First-principles data

Ba8Sr4Au3 intermetallic [P-3m1, no. 164] was studied in r2SCAN meta-GGA, where its maximum atomic magnetic moment μ_max equals 0.09 Bohr magnetons, its net magnetization equals 0.03 T, its Fermi-level spin polarization magnitude equals 3 % and its energy advantage of parallel spin alignment over the best alternative arrangement equals 39 meV per magnetic atom.
Ba2MgF6 (barium magnesium fluoride) [I4/mmm, no. 139] was studied in r2SCAN0, where its V/N equals 15 Å³ per atom.
Within r2SCAN+U, Mn2GeO4 [I-42d, no. 122] is found to have an energy relative to the most stable decomposition products of 6 meV atom⁻¹.
Within r2SCAN+rVV10, Bi2TeSe2 [Pnma, no. 62] is found to have a heat of formation of -0.3 eV atom⁻¹. In experiments on Bi2TeSe2 (R-3m), the formation enthalpy is -128 kJ/mol.
Within HSE06 hybrid DFT, CdRbClF2 [P4mm, no. 99] is found to have a theoretical electronic band gap of 5.0 eV.
Within r2SCAN meta-GGA, Ti2ZnB2 (titanium zinc boride) [Cmmm, no. 65] is found to have a shear modulus G of 153 GPa and an elastic modulus (E) of 356 GPa.
LiCdP [P63mc] was studied in r2SCAN+rVV10, where its heat of formation equals -0.5 eV atom⁻¹.
Within r2SCAN+U, Co2O3 [C2/m] is found to have a V/N of 10 Å³ per atom.